| crystal | symmetry | system | method | result | experiment |
|---|---|---|---|---|---|
| (001)-oriented orthorhombic MnSnSb2O8 surface | Cmmm | terminated by MnO2 over SbO2 and, on the other side, terminated by SbO2 over SnO2 | r2SCAN meta-GGA | mean surface energy γ 1.46 J m-2; mean surface stress (fxx + fyy)/2 (tension positive) 2.4 N/m | - |
| (101)-oriented tetragonal LiScF4 surface | I41/a | terminated by F over Li, from the bulk band edges | HSE06 hybrid DFT | ionization potential (IP) 10.81 eV | - |
| (111)-oriented monoclinic Ni3GeS4 surface | C2 | terminated by S over 3 S, from the bulk band edges | HSE06 hybrid DFT | E_vac − E_CBM 5.04 eV | - |
| CuSeO4·5H2O | P-1 | (01-1) surface, ending in H (out of SeH) over OH (out of O2H), O (out of OH), H, H (out of OH), O (out of O2H), OH, Se (out of SeH) and H, from the bulk band edges | HSE06 hybrid DFT | ionization potential (IP) 7.79 eV | - |
| (100)-oriented tetragonal Na4UO5 surface | I4/m | terminated by Na over O and Na | r2SCAN meta-GGA | offset of occupied surface levels above the VB edge 0.32 eV; mean of the two principal surface stresses (tension positive) 0.6 N/m | - |
| scheelite-type CaSeO4 | - | Li_Ca, in equilibrium with the phases into which the crystal would decompose | r²SCAN with HSE06 band edges | E_f(q = +1, EF = E_VBM) 1.63 eV; E_f(q = 0, EF = E_VBM) 2.40 eV; E_f(q = -1, EF = E_VBM) 3.89 eV | - |
| monoclinic NaBS2O8 | P2/c | H_i | r²SCAN with HSE06 band edges | (+/−) defect level above the top of the valence band 4.72 eV; (+/−) defect level below the bottom of the conduction band 3.52 eV | - |
| (10-11)-oriented 4H-Ge surface | - | terminated by Ge over Ge and Ge | r2SCAN meta-GGA | vacuum work function 4.74 eV | Ge (diamond, Fd-3m): work function = 5 eV |